Calculated properties

| formula | symmetry | case | theory | remark | result | measured |
|---|---|---|---|---|---|---|
| LiNbO3-type lithium tantalate | - | - | mBJ | - | calculated widest gap near the Fermi level 5.077 eV; calculated gap between filled and empty levels 5.077 eV | band gap = 4.8 eV |
| VLi2O3 | Cc | (010) facet, thickness t = 4.2 Å | DFT (PBE) | - | calculated band gap 0.25 eV | - |
| marcasite-type FeSe2 | Pnnm | (100) surface, 7.1 Å film | DFT (r2SCAN) | doubtful | mean distance to the nearest neighbour 2.270 Å; distance between the film's outermost nuclei 6.850 Å; shortest distance between two atoms 2.225 Å | - |
| TiPbCl6 | R3 | - | PBE+D3(BJ) | - | lattice constant a 6.779 Å; lattice constant c 16.41 Å; density 3.570 g/cm³; mean distance to the nearest neighbour 2.416 Å; mean spacing of the layers 5.469 Å | - |
| Ba3In2O6 | I4/mmm | (101) surface, 12.4 Å film | DFT (PBEsol) | - | electron affinity 3.47 eV | - |
| InSi2TaO8 | I-4m2 | Pb substituting for In, 1 in 4 | DFT (PBEsol) | - | net spin moment of the cell 1 μB; largest spin moment on one atom 0.584 μB | - |
| Ga2TeSe | R3m | sheet, thickness of 3 layers | revPBE+D3(BJ) | doubtful | ionization energy 4.40 eV | - |
| orthorhombic platinum silicide | - | neutral silicon self-interstitial, calculated in a cell of 32 atoms | DFT (PBEsol) | - | density of states within about 0.4 eV of the Fermi level 0.314 states/eV per atom | - |
| NiAs-type CuSn | - | (10-10) facet, thickness t = 7.1 Å | DFT (r2SCAN) | - | mean distance to the nearest neighbour 2.534 Å; distance between the film's outermost nuclei 5.452 Å; shortest distance between two atoms 2.457 Å | - |
| YScAl2N4 | I-4m2 | - | RPBE | doubtful: it includes the strain energy of another functional's geometry | energy of mixing from YSc3N4 and YAl3N4 in the I4/mmm structure 10.14 meV/atom | - |
| Ti2HfN3 | I4/mmm | (110) facet, thickness t = 6.5 Å | DFT (PBE) | - | density of states within about 0.2 eV of the Fermi level 0.355 states/eV per atom | - |
| zincblende indium antimonide | - | (110) facet, thickness t = 14.1 Å | DFT (PBE) | - | electron affinity 4.12 eV | electron affinity = 4.59 eV (single crystal, (110) face, photoelectric threshold minus gap) |
| cubic perovskite potassium tantalate | - | lead substituting for potassium, 12.5% Pb substitution | DFT (r2SCAN) | doubtful | net spin moment of the cell 0.172 μB; largest spin moment on one atom 0.021 μB | - |
| AlCo2Nb | P4/mmm | - | DFT (PBEsol) | without LO-TO splitting | highest zone-center phonon frequency 350 cm-1 | - |
| CuCo | P-6m2 | - | WC | - | density of states within about 0.2 eV of the Fermi level 1.026 states/eV per atom; mean Fermi velocity 3.112 10⁵ m/s; spin polarisation near the Fermi level -66.02 %; largest spin moment on one atom 1.529 μB | - |
| Zr2CSn MAX phase | P6_3/mmc | silicon substituting for carbon, 1 out of 8 | DFT (PBE) | - | lattice constant a 3.415 Å; lattice constant c 14.77 Å; mean distance from the doped site to its 6 nearest neighbours 2.500 Å; change in volume per atom 2.714 % | - |
| antimony telluride (Sb2Te3) | Pnma | sheet, number of layers: 1 | PBE+D3(BJ) | - | mean distance to the nearest neighbour 2.920 Å; height between the outermost atoms 6.586 Å; lattice constant a 4.234 Å; lattice constant b 10.35 Å | - |
| AlGaAsSb | P3m1 | (11-20) facet, thickness t = 4.2 Å | DFT (PBE) | - | ionization energy 5.39 eV | - |
| AlGaIn2SeS5 | P1 | - | DFT (r2SCAN) | - | volume 20.5 Å³/atom | - |
| SnCuAgSe3 | Cm | (010) facet, thickness t = 4.1 Å | DFT (PBEsol) | - | mean distance to the nearest neighbour 2.398 Å; distance between the film's outermost nuclei 3.132 Å; shortest distance between two atoms 2.318 Å | - |
| vanadium dioxide(R) | - | (100) facet, thickness t = 4.5 Å | DFT (PBE) | - | density of states within about 0.2 eV of the Fermi level 0.379 states/eV per atom; spin polarisation near the Fermi level 99.85 %; largest spin moment on one atom 1.033 μB | - |
| SnBeP2 | I-42d | - | SevenNet-0 (machine-learned potential) | - | formation energy -0.26 eV/atom | - |
| NbTa3C4 | Pmmm | neutral carbon-site vacancy (site 1 of 3), calculated in a cell of 32 atoms | LAK | - | density of states within about 0.4 eV of the Fermi level 0.310 states/eV per atom | - |
| hafnium titanate (HfTiO4) | Pmn2_1 | neutral titanium-site vacancy, calculated in a cell of 24 atoms | DFT (PBE) | - | calculated widest gap near the Fermi level 2.238 eV; calculated gap between filled and empty levels 0.621 eV | HfTiO4 (orthorhombic, Pbcn): optical gap = 3.42 eV (film, annealed, indirect allowed transition, XPS Hf:Ti 0.38:0.62, optical absorption) |